Calculated properties

Compound & System & Theory & Remark & Result \\
\hline
In–In pair (neutral atoms, isolated) & lowest state identified, spin-unrestricted SCF & scalar-relativistic r2SCAN & spin-contaminated, so the true ground state's may differ & N$_{α}$ − N$_{β}$ at R = 0.5 Å 0.00; N$_{α}$ − N$_{β}$ at R = 1.1 Å 0.00 \\
N adlayer on the Ir(111) surface & surface cell area 1.03 nm² & RPBE//rev-vdW-DF2 & - & adlayer formation energy per adsorbate at 13.6/nm², with gas-phase N$_{2}$ as the reference state 1.14 eV; adlayer formation energy per adsorbate at 15.5/nm², with gas-phase N$_{2}$ as the reference state 1.29 eV \\
amorphous InGaZnO4 & Zn atom (bonded to 5 O at 1.97 to 2.20 Å) (the lower in coupling of 2 such), defect-free, quenched sample 7 & r2SCAN & such values missed their lab check; a learned potential made the glass & ⁶⁷Zn quadrupole coupling constant (C_Q) 11.3 MHz; EFG tensor asymmetry 0.71 \\
P-doped Si$_{3}$Ge (P-4m2, 1.56% of Ge sites substituted, 1.9×10²⁰ cm⁻³) & ordered alloy, neutral dopants in a periodic supercell, undoped r2SCAN lattice parameters, without SOC & r2SCAN & not checked against measurements & free-electron density normalized to the dopant density (n/N$_{dop}$) 1 \\
α-cristobalite SiO$_{2}$ (101) with silanol number α$_{OH}$ = 4.9 nm⁻² (single silanols) & surface O atom (bonded to Si, and to Hf of the adsorbate; 0.4 Å below the adsorbate-free surface's top heavy atom) beside the adsorbed product of the step Hf-O-H* + Hf(NMe2)4 → Hf-O-Hf(NMe2)3* + HNMe2 (earlier: HfCl4 binds at O-H and loses Cl as HCl, then H2O replaces the grafted group's Cl with OH, releasing HCl (three times)), adsorbed at an areal density of 0.61/nm² & r2SCAN+rVV10 & the product may have lower forms & internuclear distance of the oxygen-silicon bond 1.61 Å; O–Hf(ads) bond length 1.96 Å \\
OH⁻ formation from Nb(OH)$_{2}$ by gas-phase DEA with loss of neutral Nb(OH) & - & ωB97M-V//ωB97X-D3(BJ) & not checked against measurements & thermochemical threshold E$_{th}$(0 K) 3.81 eV \\
F dopant at the O site of amorphous In-Ga-O with cation ratio In:Ga = 1:2 & O site, defect-free cell: d(O–Ga) = 1.85, 2.21 Å, d(O–In) = 2.12, 2.19 Å & HSE06 & a learned potential made the glass; not checked against measurements; one site in one model; the ion has left its site, so it's more like an interstitial near a neutral vacancy & (+/−) charge transition level below the CBM -0.58 eV \\
rutile GeO$_{2}$ & F–N defect pair (FO–NO), charge 0, atom: Ge with 1 N at 1.81 Å, 4 O at 1.82 to 1.92 Å and 1 F at 2.08 Å, 1.8 Å from the defect & PBEsol ΔSCF on r2SCAN geometries & such values missed their lab check & change in germanium 2p binding energy from its perfect-crystal value -0.16 eV \\